Task: estimate the RPBE//rev-vdW-DF2 result for surface-bound SiH$_{3}$Cl on silicon-terminated Mo$_{3}$Si(110) (remark: the same calculation in rev-vdW-DF2 missed its lab check).
Answer: E$_{ad}$ (negative = bound) -0.90 eV and ΔE$_{f}$ (vs. SiH$_{4}$(g), HCl(g), H$_{2}$(g)) -1.58 eV

Task: estimate the TASK on r²SCAN geometries result for Be-doped InAs (F-43m, 6.6×10²⁰ cm⁻³, 3.7% of In sites substituted) (ordered neutral dopants, r2SCAN+rVV10 lattice parameters of the pristine host, spin-orbit coupling neglected) (remark: not checked against measurements).
Answer: E$_{V}$ − E$_{F}$ (undoped host with the same number of holes in jellium) 0.209 eV

Task: estimate the rev-vdW-DF2 result for cyclic C(CH$_{3}$)CH$_{2}$CH$_{2}$CH$_{2}$CH$_{2}$ adsorbed on the Ir(111) surface (remark: this method missed its lab check).
Answer: E$_{f}$ (vs. CH$_{4}$(g), H$_{2}$(g)) 3.74 eV

Q: What does rev-vdW-DF2 give for an adlayer of MoCp on Mo(321) (slab area 1.67 × 10⁻¹⁴ cm² per cell) (remark: not checked against measurements; at best metastable in rev-vdW-DF2; a forced packing, past saturation)?
A: The adlayer formation energy per adsorbate at 5.4/nm², with bulk Mo, gaseous CH$_{4}$ and gaseous H$_{2}$ as reference states is 5.98 eV.